{"formula": "monoclinic calcium mercury chloride (Ca₂HgCl₆)", "sg": "C2/m", "xc": "hybrid DFT (HSE06)", "calculated minimum direct band gap [eV]": 4.03, "calculated SOC-corrected band gap [eV]": 3.75, "calculated smallest same-k valence-to-conduction gap with SOC [eV]": 4.00}
{"formula": "triclinic C₇H₉LiO₉S", "sg": "P1̄", "xc": "hybrid DFT (HSE06)", "calculated minimum direct band gap [eV]": 4.01, "calculated SOC-corrected band gap [eV]": 4.01}
{"formula": "CuH2P2O7", "sg": "C2/c", "xc": "hybrid DFT (HSE06)", "calculated minimum direct band gap [eV]": 4.56}
{"formula": "RbInBr2", "sg": "P4/mmm", "xc": "hybrid DFT (HSE06)", "calculated minimum direct band gap [eV]": 2.30, "calculated SOC-corrected band gap [eV]": 2.26}